| formula | space group | method | remark | result |
|---|---|---|---|---|
| FeHgCl14 | C2, No. 5 | r2SCAN+rVV10 | - | mean Bader atomic volume of mercury 24.1 Å^3; mean Bader atomic volume of iron 11.0 Å^3; mean Bader atomic volume of chlorine 29.5 Å^3 |
| YTlCs2Br6 | P2_1/c, No. 14 | r2SCAN shifted to the HSE06 gap + SOC | - | direct absorption onset at α = 1 μm⁻¹ 4.33 eV; theoretical E_onset − E_g 0.08 eV; direct absorption onset at α = 10 μm⁻¹ 4.50 eV; direct contribution to the absorption coefficient at 589 nm 0.00 per μm; limiting efficiency of a 0.5-micrometre-thick solar cell based on the direct absorption spectrum 0.0 % |
| K2P3 | Fmmm | r2SCAN+rVV10 shifted to the HSE06 gap | - | static refractive index n(0) 2.51; high-frequency dielectric constant ε_∞ 6.32; n(589 nm) 3.27; birefringence in the long-wavelength limit 0.745; refractive-index anisotropy at 589 nm 1.875; direct absorption onset at α = 1 μm⁻¹ 1.69 eV |
| rock salt lanthanum monoxide | - | r2SCAN meta-GGA | - | optical absorption per unit volume of a small spherical particle in water between 400 and 700 nm 61 μm²/μm³; optical absorption per unit volume of a small spherical particle in water between 700 and 1350 nm 5.2 μm²/μm³ |
| NaMgHgSb | F-43m | r2SCAN meta-GGA | - | energy separation between the two highest valence bands 0.80 eV |
| VLiCs2Cl6 | P-3m1, No. 164 | r2SCAN+U+rVV10 | - | 5p orbital population per Cs atom (occupied states) 6.0; barycentre of the filled part of the Cs 5p band referenced to the valence band edge E_v -6.63 eV; 3d orbital population per V atom (occupied states) 3.4; barycentre of the filled part of the V 3d band referenced to the valence band edge E_v -1.78 eV; 3p orbital population per Cl atom (occupied states) 5.6; barycentre of the filled part of the Cl 3p band referenced to the valence band edge E_v -2.14 eV |
| Ga4Co5Ge | P4/mmm, No. 123 | r2SCAN meta-GGA | - | PDOS(E_F) of cobalt 3d orbitals per eV per atom of Co 0.47; PDOS(E_F) of gallium 4s orbitals per eV per atom of Ga 0.020; PDOS(E_F) of gallium 4p orbitals per eV per atom of Ga 0.11; PDOS(E_F) of germanium 4s orbitals per eV per atom of Ge 0.093; PDOS(E_F) of germanium 4p orbitals per eV per atom of Ge 0.17 |
| ReTm6O12 | R-3, No. 148 | HSE06 hybrid DFT | 4f moments left out | largest unsigned sphere-projected magnetic moment among rhenium sites 0.47 μB |
| Ru4PrP12 | Im-3, No. 204 | r2SCAN meta-GGA | - | CIELAB lightness L* 72; a* value 1; b* value 0.00; colour coordinate C* (CIELAB) 1 |
| Pd3YO6 | Cmmm, No. 65 | r2SCAN meta-GGA | - | PDOS(E_F) of yttrium 4d orbitals per eV per atom of Y 0.044; PDOS(E_F) of palladium 4d orbitals per eV per atom of Pd 0.28; PDOS(E_F) of oxygen 2p orbitals per eV per atom of O 0.10 |
| Co8TaHf2Sc | R3m, No. 160 | r2SCAN meta-GGA | - | mean atomic volume 13.4 Å³ per atom |
| Be2CeNaH8 | R-3, No. 148 | r2SCAN meta-GGA | - | EFG tensor eigenvalue V_zz for Na -0.087 ×10²¹ V/m²; η of the EFG at Na 0.00; modulus of the sodium nuclear quadrupole coupling e²Qq/h 0.218 MHz; Na NQR frequency ν_NQR (highest line) 0.109 MHz; EFG tensor eigenvalue V_zz for Be 0.45 ×10²¹ V/m²; η of the EFG at Be 0.00 |
| YPd | Pm-3m | r2SCAN meta-GGA | - | absorptive part of the interband relative permittivity at 3 eV 5.3; absorptive part of the interband relative permittivity at 5 eV 10 |
| WGd2O6 | P2/c, No. 13 | r2SCAN meta-GGA | - | logarithmic derivative of the magnetic moment with respect to volume 0.02; incompressibility K 156 GPa |
| ZnGa2Cl6 | C2/c | r2SCAN+rVV10 | - | barycentre of the filled part of the Cl 3p band referenced to the valence band edge E_v -2.10 eV |
| SnLiK | I4/mmm, No. 139 | r2SCAN meta-GGA | - | density of states at the Fermi energy including spin-orbit interaction 0.23 per eV per atom |
| PtRh8Y3 | R-3m, No. 166 | r2SCAN meta-GGA | - | absorptive part of the interband relative permittivity at 3 eV 16; absorptive part of the interband relative permittivity at 5 eV 6.7 |
| triple perovskite Ir2Ba3NaO9 | P6_3/mmc, No. 194 | r2SCAN meta-GGA | - | maximum integrated spin magnetization within an atomic sphere 0.94 μB |
| UMnAsN | P4/nmm | r2SCAN meta-GGA | - | mean atomic volume 17.2 Å³ per atom |
| VLi2TeO6 | Pnn2, No. 34 | HSE06 hybrid DFT | - | theoretical smallest direct band-gap energy E_g,dir 2.58 eV; theoretical band gap with SOC 2.54 eV |
| In4CoSr | Cmcm, No. 63 | r2SCAN meta-GGA | - | 3d orbital population per Co atom (occupied states) 7.9; occupied Co 3d band center relative to the Fermi level -1.83 eV; 5s orbital population per In atom (occupied states) 1.2; occupied In 5s band center relative to the Fermi level -5.27 eV; 5p orbital population per In atom (occupied states) 2.2; occupied In 5p band center relative to the Fermi level -2.76 eV |
| ZrK2Br4Cl2 | C2/m, No. 12 | r2SCAN+rVV10 | - | EFG tensor eigenvalue V_zz for K -0.89 ×10²¹ V/m²; η of the EFG at K 0.10; modulus of the potassium nuclear quadrupole coupling e²Qq/h 1.30 MHz; K NQR frequency ν_NQR (highest line) 0.651 MHz; EFG tensor eigenvalue V_zz for Zr -4.73 ×10²¹ V/m²; η of the EFG at Zr 0.16 |
| PdMoNb2 | P4/mmm, No. 123 | r2SCAN meta-GGA | - | CIELAB lightness L* 82; a* value -1; b* value -2; colour coordinate C* (CIELAB) 2 |
| Al3Cu2PdZr2Sc | Amm2, No. 38 | r2SCAN meta-GGA | - | mean atomic volume 16.9 Å³ per atom |